formula; space group; theory; calculated electronic band gap [eV]
Tl2ZrO3; P21/m, monoclinic; DFT (r2SCAN); 2.4